[r2SCAN+rVV10] CePdBi (P63/mmc): magnetic moment = 0.34 μB per atom
[DFT-r2SCAN] Na3SbS4 (R3c): magnetic moment = 0.00 μB per atom
[DFT-r2SCAN] SrSnSe2 (Pmn21): magnetic moment = 0.00 μB per atom
[DFT-r2SCAN] ReAlSi (I4mm): magnetic moment = 0.00 μB per atom
[r2SCAN+U] Na2FeO4 (sodium ferrate(VI)) (Cmcm): magnetic moment = 0.00 μB per atom
[DFT-r2SCAN] AlHO (I4/mmm): magnetic moment = 0.00 μB per atom
[DFT-r2SCAN] Rb7Al3O8 (I-4m2): magnetic moment = 0.00 μB per atom
[vdW-DF-cx] SrGeCl4 (P2/c): magnetic moment = 0.00 μB per atom
[DFT-r2SCAN] LuYF6 (P-6): magnetic moment = 0.00 μB per atom
[DFT-r2SCAN] La2HfSe5 (Pnma): magnetic moment = 0.00 μB per atom
[DFT-r2SCAN] ZnSbAsO6 (P312): magnetic moment = 0.00 μB per atom
[DFT-PBEsol] K2Tl10U3O15 (Cm): magnetic moment = 0.00 μB per atom